Computed values

## regular Al-O bond near the interface of Al2O3 on Al0.25Ga0.75N(0001), 1.6 Å into the amorphous Al2O3 from interface 1, the Ga face, (0001), of Al0.25Ga0.75N against Al2O3, total charge 0, reaction: Al-O + H2 → Al-H + H-O
RPBE results
remark: one path at one site in one model; the end is hardly a minimum; not checked against measurements
final-state energy, E<sub>FS</sub>, with the bare neutral site and H<sub>2</sub> in the gas phase as the energy zero: 2.66 eV

## a regular Al-O bond near the interface of amorphous Al2O3 on β-Ga2O3(-201), 1.7 Å into the amorphous Al2O3 from interface 1, total charge 0, reaction: among the atoms of Al-O + H2, a step that breaks Al-O and forms Al-H
r²SCAN results
remark: one path at one site in one model; an end point may not be fully relaxed; not checked against measurements
final-state energy, E<sub>FS</sub>, with the bare neutral site and H<sub>2</sub> in the gas phase as the energy zero: 2.16 eV

## an O vacancy near the interface of amorphous Al2O3 on monolayer MoS2, 1.5 Å into the amorphous Al2O3 from interface 1, total charge 0, reaction: the O vacancy + H2 → 2 H on its cations
RPBE results
remark: one path at one site in one model; an end point may not be fully relaxed; may include a change elsewhere in the stack; not checked against measurements
final-state energy, E<sub>FS</sub>, with the bare neutral site and H<sub>2</sub> in the gas phase as the energy zero: -0.20 eV

## V_O defect in the interface region of a-HfO<sub>2</sub> on a-SiO<sub>2</sub>, 2.0 Å into the amorphous HfO2 from interface 1, total charge 0, reaction: among the atoms of the O vacancy + H2, a step that breaks Hf-H, Hf-O, Hf-H, Hf-O, Hf-O and Hf-H and forms Hf-O, Hf-H, Hf-O, Hf-O, Hf-O, Hf-O, Hf-H, Hf-H and O-Si
HSE06 results
remark: one path at one site in one model; may include a change elsewhere in the stack; not checked against measurements
final-state energy, E<sub>FS</sub>, with the bare neutral site and H<sub>2</sub> in the gas phase as the energy zero: -0.87 eV

## regular network Ga-O bond near the interface of a-InGaZn<sub>4</sub>O<sub>7</sub> with an a-Al<sub>2</sub>O<sub>3</sub> overlayer, 0.3 Å into the amorphous InGaZn4O7 from interface 1, total charge 0, reaction: Ga-O + H2 → Ga-H + H-O
RPBE results
remark: one path at one site in one model; an end point may not be fully relaxed; the products have a lower arrangement; not checked against measurements
final-state energy, E<sub>FS</sub>, with the bare neutral site and H<sub>2</sub> in the gas phase as the energy zero: 2.08 eV

## V_O defect in the interface region of a-Al<sub>2</sub>O<sub>3</sub> on a-In<sub>3</sub>GaZn<sub>2</sub>O<sub>8</sub>, 6.6 Å into the amorphous In3GaZn2O8 from interface 2, total charge 0, reaction: the O vacancy + H2 → 2 H on its cations
RPBE results
remark: one path at one site in one model; the H2 is bound to the site; an end point may not be fully relaxed; not checked against measurements
final-state energy, E<sub>FS</sub>, with the bare neutral site and H<sub>2</sub> in the gas phase as the energy zero: 1.36 eV

## V_O defect in the interface region of a-Al<sub>2</sub>O<sub>3</sub> on a-InGa<sub>3</sub>Zn<sub>2</sub>O<sub>8</sub>, 0.3 Å into the amorphous InGa3Zn2O8 from interface 1, total charge 0, reaction: the O vacancy + H2 → 2 H on its cations
r²SCAN results
remark: one path at one site in one model; the products have a lower arrangement; not checked against measurements
final-state energy, E<sub>FS</sub>, with the bare neutral site and H<sub>2</sub> in the gas phase as the energy zero: 1.02 eV

## a regular Zn-O bond near the interface of amorphous HfO2 on amorphous InGaZnO4, 0.4 Å into the amorphous HfO2 from interface 1, total charge 0, reaction: Zn-O + H2 → Zn-H + H-O
HISS results
remark: one path at one site in one model; the products have a lower arrangement; not checked against measurements
final-state energy, E<sub>FS</sub>, with the bare neutral site and H<sub>2</sub> in the gas phase as the energy zero: 1.87 eV